Crystal; System; Theory; Remark; Energy of a triplet state above the singlet [eV]
unsupported (101) nanosheet comprising 8 cationic layers of orthorhombic Pca21-ZrO2; polar axis c, with 1 × (O added as a peroxide) on each face per 37 Å² cell; r2SCAN+rVV10; "not checked against measurements; only metastable; rough"; 3.4